Simulation summary

formula & symmetry & method & heat of formation [eV per atom] \\
\hline
Zn3Cu2O5 & R3m, No. 160 & SevenNet-0 (machine-learned potential) & -1.0 \\